Within HISS, MnCr2Se4 (P-1) (-2% biaxial strain in the (001) plane) (remark: doubtful) is found to have an average volume per atom of 20.2 Å3/atom.
Measurements on In0.5Al0.5P (alloy, F-43m) find a smallest direct gap of 2.61 eV (film, 6e+17 carriers per cm³, p-type cladding layer in laser structure, photoreflectance). Within LAK, ordered In0.5Al0.5P (I-42d, #122) (-3% biaxial strain in the (001) plane) is found to have a computed energy gap of 2.38 eV.
Within r²SCAN, AlAuLa (Imm2, #44) (on the lattice of LaZnAl) is found to have a λe-ph of 0.355 and a conduction-electron mean free path at 300 K of 5.564 nm.
MnSr2O3 (Immm, #71) (+1% uniaxial strain along [010]) was studied in r²SCAN, where its lowest Γ-point phonon frequency excluding acoustic modes (imaginary reported as negative) equals 124.1 cm^-1.
Within DD-RSH-CAM, K2Te (P4/nmm, #129) is found to have a computed lowest direct band-gap energy E_dir of 3.362 eV.
HfSc2N2 (Immm, #71) was studied in HSE06, where its average volume per atom equals 13.9 Å3/atom.
AgAl3Ba2 (R-3m, #166) was studied in HSE06 (remark: doubtful: it includes the strain energy of another functional's geometry), where its formation energy per atom equals -0.21 eV per atom.
Within SCAN, InIrFeZr (F-43m, #216) is found to have a formation energy per atom of -0.44 eV per atom.
Ba3Ca4O7 (Immm) was studied in LDA, where its directionally averaged hole effective mass (harmonic mean) equals 0.889 m₀.
MnPd2In (Fm-3m) (-1.5% biaxial strain in the (001) plane) was studied in r²SCAN, where its theoretical density equals 9.834 g cm⁻³, its mean distance to the closest neighbouring atom equals 2.759 Å, its minimum first-shell distance around Pd equals 2.759 Å, its maximum distance from Pd to its first-shell neighbors equals 2.759 Å and its strain component in the direction normal to (001) equals 2.756 %.
PtAg2F6 (R-3, #148) (+1.5% shear strain between [1-100] and [0001]) was studied in r²SCAN, where its mean distance to the closest neighbouring atom equals 2.055 Å, its minimum first-shell distance around Ag equals 2.432 Å and its maximum distance from Ag to its first-shell neighbors equals 2.641 Å.
Within OFR2, CrB-type ScSi (Cmcm) is found to have a density of states N(E) averaged over approximately EF ± 0.2 eV of 0.505 states/eV per atom and a mean magnitude of the group velocity on the Fermi surface of 4.308 10⁵ m/s.
HgSbP (Cm, #8) (-0.8% uniaxial strain along [010]) was studied in r²SCAN, where its density of states N(E) averaged over approximately EF ± 0.2 eV equals 0.062 states/eV per atom.
NiVAs (P-62m, #189) was studied in MACE-MPA-0 (machine-learned potential), where its bulk modulus equals 167 GPa.
delafossite InAgO2 (+2.4% uniaxial strain along [1-100]) was studied in HSEsol, where its lowest Γ-point phonon frequency excluding acoustic modes (imaginary reported as negative) equals 84.91 cm^-1.
SnInSb (P3m1, #156) (on the lattice of AuSnSb) was studied in GGA-PBEsol, where its density of states N(E) averaged over approximately EF ± 0.2 eV equals 0.402 states/eV per atom.
Within rev-vdW-DF2, CoMgGe (P4/nmm, #129) (+0.75% biaxial strain in the (001) plane) is found to have a computed energy gap of 0.00 eV.
K4H2ClBr (P2/m) (+3% biaxial strain in the (001) plane, other dimensions held) was studied in r²SCAN, where its lowest Γ-point phonon frequency excluding acoustic modes (imaginary reported as negative) equals 53.57 cm^-1.
GaCuPt2 (Fmmm, #69) was studied in HSE06, where its computed energy gap equals 0.00 eV.
CoRhFeSi (F-43m, #216) (+2% uniaxial strain along [001]) was studied in rev-vdW-DF2, where its net magnetic moment μ equals 1.15 μB/atom.
Within N12, K2RbCsOI2 (I4mm, #107) is found to have a formation energy per atom of -1.25 eV per atom.
Within r²SCAN, RhSrGe3 (I4mm, #107) (at 5 GPa) is found to have a lattice constant a of 4.378 Å, a unit-cell edge length c of 9.987 Å, a theoretical density of 7.085 g cm⁻³ and a mean distance to the closest neighbouring atom of 2.576 Å.
Within PET-OMat-S (machine-learned potential), PbCdSSe (P3m1) is found to have an average volume per atom of 29.2 Å3/atom.
Ni2Sc2Ge (Immm, #71) (+3% biaxial strain in the (010) plane) was studied in HSE03 (remark: without LO-TO splitting), where its highest optical phonon frequency at Γ equals 270 cm^-1.
Within GGA-PBEsol, Co2Ta (Cmmm, #65) is found to have a density of states N(E) averaged over approximately EF ± 0.2 eV of 0.543 states/eV per atom.
CdNaP (F-43m, #216) was studied in HSEsol, where its computed lowest direct band-gap energy E_dir equals 0.873 eV and its directionally averaged hole effective mass (harmonic mean) equals 0.167 m₀.
InGa2Al3As6 (P3m1) was studied in PET-OMat-S (machine-learned potential), where its average volume per atom equals 24.6 Å3/atom.
Within HSE06, In4SbPBi2 (I-4) is found to have an average volume per atom of 33.9 Å3/atom.
ordered ZrS1.5Se0.5 (P-3m1, #164) was studied in B3LYP, where its computed energy gap equals 1.73 eV.
Within HSE06, Ag2RbFrTe2 (P-3m1, #164) (at 3 GPa) is found to have a relative volume change of -10.50 %.
Within HSE06, LuSbO4 (I4_1/a, #88) is found to have a computed energy gap of 4.19 eV.
Within r²SCAN, SnGeSeTe (R3m, #160) is found to have a formation energy per atom of -0.21 eV per atom.